crystal  symmetry  functional  lead of the lowest order, collinear or not, over parallel spins [meV per magnetic atom]
Fe2GeO5  P-1  r2SCAN+U  48